Task: estimate the r2SCAN result for the Ti-Pt-Ag compound Ti4PtAg (P4/mmm) (remark: without LO-TO splitting).
Answer: highest optical phonon frequency at Γ 319 1/cm

Task: estimate the MACE-MPA-0 (machine-learned potential) result for CsIn3Br4 (cesium indium bromide) (Cmmm) (remark: without LO-TO splitting).
Answer: highest optical phonon frequency at Γ 92 1/cm

Task: estimate the GFN1-xTB (tight binding) result for ordered Sn0.25Ge0.125Si0.625 (P3m1) (remark: without LO-TO splitting).
Answer: highest optical phonon frequency at Γ 408 1/cm

Task: estimate the SevenNet-0 (machine-learned potential) result for ordered Cd0.6Hg0.4Se0.2Te0.8 (R3m) (-0.8% equibiaxial strain in (10-10)) (remark: without LO-TO splitting).
Answer: highest optical phonon frequency at Γ 148 1/cm

Task: estimate the HSE06+D3(BJ) result for SeO2 (P4_2/mbc) (+1.5% [110]/[001] shear strain) (remark: without LO-TO splitting).
Answer: highest optical phonon frequency at Γ 972 1/cm

Task: estimate the r2SCAN result for MgIn2S4 (I-42m) (remark: without LO-TO splitting).
Answer: highest optical phonon frequency at Γ 343 1/cm

Q: What does PET-OMAD-S (machine-learned potential) give for AgCuGa2Se4 (silver copper gallium selenide) (I-4) (pressure: 6 GPa) (remark: without LO-TO splitting)?
A: The highest optical phonon frequency at Γ is 277 1/cm.

Q: What does r2SCAN give for Ba2YAu5S6 (C2/m) (remark: without LO-TO splitting)?
A: The highest optical phonon frequency at Γ is 319 1/cm.

Task: estimate the r2SCAN result for Na3In2GaO6 (sodium indium gallium oxide) (P-31m) (+1% axial strain in the [0001] direction) (remark: without LO-TO splitting).
Answer: highest optical phonon frequency at Γ 527 1/cm

Task: estimate the PBEsol result for Li2BaTe2 (lithium barium telluride) (I4/mmm) (remark: without LO-TO splitting).
Answer: highest optical phonon frequency at Γ 347 1/cm

Q: What does PBEsol give for Ga2Al3As4Bi (R3m) (remark: without LO-TO splitting)?
A: The highest optical phonon frequency at Γ is 364 1/cm.

Q: What does MACE-MPA-0 (machine-learned potential) give for ZrMn2O6 (zirconium manganese oxide) (P-31m) (pressure: 7.5 GPa) (remark: not the ground state; without LO-TO splitting)?
A: The highest optical phonon frequency at Γ is 720 1/cm.